## Ba-Y-Pb compound BaYPb [Pnma], (001) surface
DFT-PBE results
surface energy: 0.54 J/m²

## As1 B4 P3(110) surface [I-42m]
DFT (r2SCAN) results
surface energy: 1.95 J/m²

## barium platinum phosphide (BaPtP) [P2_1/c], (100) surface
DFT (r2SCAN) results
surface energy: 0.59 J/m²

## Ca-Au-Pb-Bi compound CaAu12Pb3Bi2 [Imm2], (011) surface
DFT (r2SCAN) results
surface energy: 0.60 J/m²

## MgCoGa2 [Pnma], (110) surface, no spin
DFT (r2SCAN) results
surface energy: 1.35 J/m²

## Ba2CaAl2Ge2 [Immm], (010) surface
DFT-PBE results
surface energy: 0.23 J/m²

## KNiAs [Pnma], (101) surface
DFT (r2SCAN) results
surface energy: 0.32 J/m²

## yttrium rhodium antimonide (YRh2Sb) [Fm-3m], (331) surface
DFT (r2SCAN) results
surface energy: 1.01 J/m²

## barium nickel boride (BaNi2B2) [I4/mmm], (103) surface, treated as non-magnetic
DFT (r2SCAN) results
surface energy: 1.15 J/m²

## Ni-Be compound Ni3Be [Pm-3m], (111) surface, treated as non-magnetic
DFT-PBE results
surface energy: 1.90 J/m²

## thorium rhodium silicide (ThRhSi3) [I4mm], (112) surface
DFT (r2SCAN) results
surface energy: 1.36 J/m²

## Ba1 H1 Pt1 Sb1(01-11) surface [P3m1], alternative termination
r²SCAN+rVV10 results
surface energy: 0.67 J/m²

## sodium tantalum fluoride (NaTaF6) [R-3], (2-1-16) surface
r²SCAN+rVV10 results
surface energy: 0.30 J/m²

## rubidium tin oxide (Rb2SnO2) [P2_1/c], (110) surface
r²SCAN+rVV10 results
surface energy: 0.43 J/m²

## hafnium antimonide (Hf2Sb) [C2/m], (001) surface
r²SCAN+rVV10 results
surface energy: 1.06 J/m²

## Ba2 H1 Sb1(02-21) surface [R-3m]
r²SCAN+rVV10 results
remark: perhaps lowered by a distortion
surface energy: 0.41 J/m²

## La-Lu-Mg compound LaLuMg2 [Fm-3m], (331) surface
DFT (r2SCAN) results
surface energy: 1.05 J/m²

## zinc aluminum iridium oxide (ZnAl2Ir2O7) [R3m], (10-11) surface
DFT (r2SCAN) results
remark: may be polar
surface energy: 2.06 J/m²

## zirconium copper phosphide (ZrCu2P2) [P-3m1], (01-12) surface
r²SCAN+rVV10 results
surface energy: 1.12 J/m²

## Sr-Cu-Bi compound SrCuBi [P6_3/mmc], (10-13) surface
r²SCAN+rVV10 results
surface energy: 0.93 J/m²

## actinium nickel germanide (AcNiGe) [P4/nmm], (001) surface, treated as non-magnetic
DFT (r2SCAN) results
surface energy: 0.37 J/m²

## Ba3(BO3)As [P63/mmc], (10-13) surface
r²SCAN+rVV10 results
remark: may be polar
surface energy: 1.00 J/m²

## Ce2Os [I4/mmm], (103) surface
DFT-PBE results
surface energy: 0.91 J/m²

## LiAsF6 [R-3], (11-20) surface
r²SCAN+rVV10 results
surface energy: 0.35 J/m²

## zinc-blende GaAs(100) surface [F-43m]
r²SCAN+rVV10 results
surface energy: 1.11 J/m²
expt.: GaAs (zinc-blende, F-43m): surface energy 0.86 J/m² ((110) face)

## actinium rhodium germanide (AcRhGe) [Pnma], (102) surface
DFT (r2SCAN) results
surface energy: 0.90 J/m²

## lanthanum iridium arsenide (LaIrAs) [I4_1md], (112) surface
r²SCAN+rVV10 results
surface energy: 1.20 J/m²

## calcium silicide (CaSi2) [I4_1/amd], (213) surface
DFT (r2SCAN) results
surface energy: 0.71 J/m²

## Li-Sc-Ru compound LiSc4Ru3 [P4/mmm], (001) surface
DFT (r2SCAN) results
surface energy: 0.56 J/m²

## BaZnO2 [P3121], (11-22) surface
r²SCAN+rVV10 results
surface energy: 1.09 J/m²

## La-Tl compound La5Tl3 [P6_3/mcm], (0001) surface
DFT-PBE results
surface energy: 0.69 J/m²

## SrRh2Sb2 [I4/mmm], (001) surface
r²SCAN+rVV10 results
surface energy: 0.81 J/m²